{"compound": "RuIr2NiAl4", "space_group": "R-3m", "system": "(10-10) surface, 4.8 Å film", "method": "PBEsol", "work function Φ [eV]": 4.8}
{"compound": "t-zirconium oxide (100)", "system": "3.6 Å thick film", "method": "LAK", "conduction band minimum below the vacuum level [eV]": 2.3, "experiment": "ZrO2 (phase not stated): electron affinity = 2.07 eV"}
{"compound": "PdCoFe2", "space_group": "P4/mmm, #123", "method": "SevenNet-0 (machine-learned potential)", "shear modulus (VRH average) [GPa]": 44.46, "aggregate Young's modulus Y (VRH) [GPa]": 120.7, "elastic stiffness c11 [GPa]": 232.4, "elastic stiffness c12 [GPa]": 88.32, "elastic stiffness c13 [GPa]": 126.6, "elastic stiffness c33 [GPa]": 144.3}
{"compound": "SiGeN2O (100)", "space_group": "P2_1, #4", "system": "14.5 Å thick film", "method": "HSE06@PBE", "ionisation energy [eV]": 7.8}